When triclinic Hf1 O8 Ti2 Zr1 (space group No. 1) is calculated with MACE-MPA-0 (machine-learned potential), the ΔH_mix relative to ZrTiO4 (Pc) and HfTiO4 (Pc) is 0.714 meV atom⁻¹.